Task: estimate the B3LYP-D4/C-PCM with 12 explicit outer waters result for aqueous [Au(CH4N2S)2]⁺ (linear, singlet, ligand bound by 2 S; ligand, in any protonation state: thiourea).
Answer: ⟨r(Au–S_lig)⟩ 2.336 Å, count of donated hydrogen bonds to outer-sphere water 4 and number of hydrogen bonds donated to the solute by outer-shell water molecules 2